DFT results

Formula, Symmetry, Case, Method, Result, measured
wurtzite AlAs, P63mc, -, PET-MAD-S 1.6+D3(BJ) (machine-learned potential), Hill shear modulus 39.91 GPa; aggregate Young's modulus Y (VRH) 100.9 GPa; elastic modulus C11 131.3 GPa; elastic modulus C12 48.79 GPa; elastic modulus C13 32.75 GPa; elastic modulus C33 151.5 GPa, "AlAs (F-43m): shear modulus = 42.4 GPa, Young's modulus = 116 GPa"
MgZnSe2, R3m, -1.5% uniaxial strain along [0001], DFT (PBE), volume 25.0 Å3/atom, -